Calculated properties

Compound; Space group; Functional; Result
Nb₂NiLaO₇I; P4/mmm, No. 123; DFT (PBEsol); N(E) within ~0.4 eV of EF 0.136 states/eV per atom
LaCuF4; P4/mmm; DFT (r2SCAN); lowest zone-center optical phonon frequency (negative if imaginary) -82.04 cm-1